We ran GGA-PBE on RbAgBi<sub>2</sub>O<sub>4</sub> (#5) and found that its mean distance from the Ag site to its 6 nearest neighbours is 2.934 Å.
When Cs<sub>4</sub>AgF<sub>5</sub> (#12) is calculated with GGA-PBE, the mean distance from the Ag site to its 6 nearest neighbours is 3.197 Å.